DFT results

[RPBE-D3//r2SCAN+rVV10] SiHCl3 on am-SiO2 with a surface Si-CH3 concentration of 4.1×10¹⁴ cm⁻², adsorbed without dissociation, 0.69/nm² (remark: not checked against measurements; one small patch, and a learned potential made the glass): adsorption energy E_ads (negative = exothermic) = -0.43 eV
[transition-state theory on HSE06-D3(BJ)//r2SCAN+rVV10] amorphous HfO2 with 6.7 OH per nm², reaction HfCl4 → HfCl3* + Cl* at a full inhibitor layer of trimethoxy(propyl)silane (bound by Si(nPr)(OMe)3 + H* → SiC5H13O2* + CH4O; 2.5 per nm²), 1.19 nm² cell, gas at 10 Pa (remark: not checked against measurements; from a constrained structure, not a true saddle; in the adsorbed product the ligand only bridges to the surface; one patch of a glass that a learned potential made; the product can fall back, so it assumes a further step that takes 1 s; the top may be a constrained point on the way into the layer; with estimated vibrations): common logarithm of the net per-site reaction rate in s⁻¹ at 150 °C, competition from other reactions ignored = 2.1, common logarithm of the net per-site reaction rate in s⁻¹ at 250 °C, competition from other reactions ignored = -0.9, common logarithm of the net per-site reaction rate in s⁻¹ at 350 °C, competition from other reactions ignored = -2.9
[B2GP-PLYP-D3(BJ)//ωB97X-D3(BJ)] the gas-phase dissociative ionization e⁻ + ZnMe(OCH2CF3) → Zn(OCH2CF3) + CH3⁺ + 2 e⁻ (remark: not checked against measurements): thermochemical reaction threshold ΔE(0 K) = 12.93 eV
[LAK ΔSCF on r2SCAN geometries] low-density a-InGaZnO4 (ρ = 5.24 g/cm³), Zn atom (with a share of the trapped electrons; neighbours O at 1.95, 2.01 and 2.05 Å; nearest metal In at 2.64 Å; 5.38 Å from the defect) at interstitial H (charge -1; as a hydroxyl; nearest metals Ga at 2.5 Å, In at 2.8 Å, Zn at 3.1 Å, Ga at 3.2 Å and Zn at 5.4 Å) (remark: not checked against measurements; a learned potential made the glass; it may ionize in a larger cell; metals trap two of the electrons, and in HSE06 such forms are almost never as stable as charge +1; includes a lasting rearrangement of the glass; without the cell's charged background, about 0.2 eV higher per unit of positive charge): Zn 2p core-level shift (CLS) from the mean Zn binding energy in the pristine film = -0.21 eV
[DD-RSH-CAM] β-silicon carbide, Ti interstitial defect (remark: a lower state may be missing; this method missed its lab check): highest stable charge state = 4 e, lowest thermodynamically stable charge state = 0.00 e
[HSE06 on r2SCAN geometries] amorphous In-Ga mixed oxide with a molar In-to-Ga ratio of 3:1, O atom (bonded to 4 In; 3.94 Å from the defect) at interstitial H (charge -1; as H on metal; nearest metals In at 1.8 Å, In at 1.9 Å, Ga at 2.8 Å, Ga at 3.2 Å and In at 3.5 Å) (remark: such values missed their lab check; a learned potential made the glass; usually not the lowest form at this charge): C_Q(¹⁷O) = 2.04 MHz
[TASK on r2SCAN geometries] Si (Fd-3m) with B on 1.56% of the Si sites (7.7×10²⁰ cm⁻³), periodic array of neutral dopants, at the undoped r2SCAN lattice, no spin-orbit coupling (remark: not checked against measurements): distance of E_F below the VB edge (undoped host, equal number of holes, jellium countercharge) = 0.290 eV
[r2SCAN + a Boltzmann size-effect model] LaCu2 [P6/mmm], (10-10) single crystal, in-plane transport perpendicular to [0001], fully diffuse surface scattering (p = 0) (remark: not checked against measurements; its bulk resistivity comes from a calculation that missed its lab check): resistivity at 295 K for a film thickness of 5 nm = 25.0 μΩ cm, resistivity at 295 K for a film thickness of 10 nm = 21.0 μΩ cm, resistivity at 295 K for a film thickness of 20 nm = 18.7 μΩ cm
[r2SCAN+rVV10] bare W(110) slab, reaction [C4H7O]* + MoO2Cl2 → Cl* + [C4H7O]MoO2Cl* at a full inhibitor layer of butanal (bound by butanal → C4H7O* + ½ H2; 4.0 per nm²), cell footprint 1.48 nm² (remark: not checked against measurements; a higher saddle may lie on the way): ΔE_TS (vs. separated reactants) = -0.64 eV, activation barrier relative to the adsorbed state = 0.98 eV
[RPBE//rev-vdW-DF2] the reaction Ni(iPr-dad)2* → Ni(CH3CH(CH2)NCHCHNCH(CH3)CH3)(iPr-dad)* + H* on Ni-terminated δ-Ni2Si(100) (axes b < a < c), iPr-dad: 1,4-diisopropyl-1,4-diazabutadiene (remark: the barrier may be too low, as DFT didn't follow the whole path; the reactant is unbound in this method, so this means little): forward activation barrier from the adsorbed reactant = 0.89 eV
[r2SCAN ΔSCF on r2SCAN+rVV10 geometries] Mo(110) (clean surface), Cl atom (in Cl4W; bonded to W, and to 2 Mo of the surface) of the adsorbed product of the step WCl5 → WCl4* + Cl*, surface concentration Γ = 0.89 nm⁻² (remark: its lab check passed, but had no case like this; the product may have lower forms): Cl 2p3/2 XPS peak position on a Fermi-referenced binding-energy scale calibrated with one measured line = 199.22 eV
[ωB97M-V//ωB97X-D3(BJ)] the gas-phase dissociation SnFCl2⁻ → SnFCl⁻ + Cl (remark: not checked against measurements): dissociation energy at 0 K = 4.48 eV
[PBEsol (partly with r2SCAN force constants) + T-matrix and Boltzmann transport] boron nitride [F-43m], As interstitial defect, charge state +3, free-carrier scattering neglected (remark: the same calculation in r2SCAN missed its lab check on dopants that give free carriers; the defect's scattering is probably a little low): phononic thermal conductivity at 300 K with 1 × 10¹⁷ defects per cubic centimeter = 861 W m⁻¹ K⁻¹, lattice thermal conductivity at 300 K for a defect concentration of 1 × 10¹⁸ cm⁻³ = 803 W m⁻¹ K⁻¹, 300 K lattice thermal conductivity at a defect density of 1E19 cm-3 = 562 W m⁻¹ K⁻¹, lattice thermal conductivity κ_L (300 K, 1e20 defects/cm³) = 227 W m⁻¹ K⁻¹
[ωB97M-V//PBE0-D3(BJ)] gas-phase reaction Be(OMe)2 → BeH(OMe) + HCHO (remark: not checked against measurements): single-step enthalpy barrier at 298 K = 218.3 kJ/mol, one-step free-energy barrier, ΔG‡, at T = 298 K and p = 1 bar = 227 kJ/mol, one-step free-energy barrier, ΔG‡, at T = 500 K and p = 1 bar = 230 kJ/mol, one-step free-energy barrier, ΔG‡, at T = 700 K and p = 1 bar = 232 kJ/mol
[r2SCAN ΔSCF on r2SCAN+rVV10 geometries] (0001) face of ruthenium with 25% of its hcp hollows filled by oxygen in a 2×2 superstructure, C atom (in C10H9Ru; bonded to H, 2 C and Ru; one of 8 alike) of the adsorbed product of the step RuCp2 → C10H9Ru* + H* (RuCp2 dissociates at a C-H bond of a ring), surface concentration Γ = 0.99 nm⁻² (remark: not checked against measurements; the product may have lower forms; the hole is probably overscreened in this small cell; a charge-transfer final state, so the main line may lie higher): C 1s core-electron binding energy shift (ΔCEBE) from C attached to H, 2 C and Ru in an isolated RuCp2 molecule after adding the work function of the surface without adsorbate = -0.13 eV, final-state (screening) part of the C 1s shift (relative to C bonded to H, 2 C and Ru in gaseous RuCp2, after adding the adsorbate-free surface's work function) = -1.57 eV
[rev-vdW-DF2] the reaction CH3CH(CH3)NCH* → CH3C(CH3)NCH* + H* on Si-terminated CoSi2(111) (remark: not checked against measurements): reaction energy relative to isolated adsorbed species, without coadsorbate interactions = 0.35 eV
[rev-vdW-DF2//r2SCAN+rVV10] WOCl4 on H-terminated Si(111), all top-layer Si dangling bonds capped by H, adsorbed without dissociation, 0.87/nm² (remark: not checked against measurements; the gap nearly closes, so it's sensitive to the cell and method): adsorption energy E_ads (negative = exothermic) = -0.47 eV
[scalar-relativistic PBE0] an isolated pair of neutral Al and Hg atoms, lowest electronic state found, relative to the separate atoms (remark: not checked against measurements): interatomic potential energy U(r) at r = 2 Å = 1.768 eV, interatomic potential energy U(r) at r = 2.2 Å = 0.466 eV, interatomic potential energy U(r) at r = 2.4 Å = -0.087 eV, interatomic potential energy U(r) at r = 2.6 Å = -0.284 eV
[LAK on r2SCAN geometries] amorphous multicomponent oxide with In, Ga and Zn cations in a mole ratio of 3:1:1, In atom (neighbours O at 2.11, 2.16, 2.17, 2.17, 2.22 and 2.35 Å; nearest metal Zn at 2.95 Å; 3.39 Å from the defect) at an O vacancy holding one H (charge 0; as H on metal; the missing O was bonded to 3 In and 1 Ga; nearest metals Ga at 1.6 Å, In at 2.3 Å, In at 2.5 Å, In at 3.6 Å and Ga at 3.8 Å) (remark: a learned potential made the glass; it may ionize in a larger cell; this form is never the stable one in HSE06): local s spin magnetization inside the PAW sphere = 0.003 electrons, l = 1 projected spin population in the atom's PAW augmentation sphere = 0.004 electrons, d-projected spin population within the atomic PAW sphere = 0.001 electrons
[r2SCAN+rVV10 on rescaled r2SCAN geometries] dititanium nitride [P4_2/mnm], O trapped at a vacancy of Ti (remark: not checked against measurements): log10 of the vacancy concentration per host atom required to trap 50% of the O at 100 °C = -6.1, log10 of the vacancy concentration per host atom required to trap 50% of the O at 400 °C = -3.6, log10 of the vacancy concentration per host atom required to trap 50% of the O at 800 °C = -2.4
[HSE06//r2SCAN+rVV10] AlN(0001), with NH2 on three in four of the top Al atoms and NH3 on the rest, after replacing 1.0 NH2 per nm² by Br, 1.00 nm² cell (remark: the polar slab has an unscreened field): valence band edge of the top half of the slab, referenced to the vacuum level = -6.14 eV, conduction band minimum of the slab's upper half relative to vacuum = -1.10 eV
[HSE06-D3(BJ)//r2SCAN+rVV10] a-Al2O3 (7.2 OH/nm²), MoCl5 adsorbed on a full inhibitor layer of ethanethiol (bound by EtSH + OH* → C2H5S* + H2O; 4.5 per nm²), less one molecule per cell,, cell footprint 1.11 nm² (remark: not checked against measurements; one patch of a glass that a learned potential made; the slab has a lower form): adsorption energy of the intact molecule, negative when bound = -1.57 eV
[r2SCAN + harmonic transition-state theory] three-coordinated Si defect (2 × Si, 1 × O neighbors) near the interface of Si(001) with a SiO2/HfO2 stack, SiO2 next to the Si, 0.6 Å into the Si from interface 1, the upper (001) face of Si against SiO2, total charge 0, reaction: Si• + HCl → Si-Cl + H (remark: one path at one site in one model; the released atom ends up bonded, not free; only H's modes are counted; no tunnelling; not checked against measurements): k_f,H/k_f,D at 125 °C = 3.7, k_f,H/k_f,D at 400 °C = 2.2
[PBEsol] molybdenum disilicide [I4/mmm], substitutional Ti on the Mo site (remark: not checked against measurements): relative formation energy of Ti (most stable site = 0) under extreme Mo-rich conditions, at which a native defect forms at no energy cost = 2.96 eV, relative formation energy of Ti (most stable site = 0) under extreme Si-rich conditions, at which a native defect forms at no energy cost = 0.00 eV, formation energy relative to the most stable Ti site, at the midpoint of the chemical potential range = 0.00 eV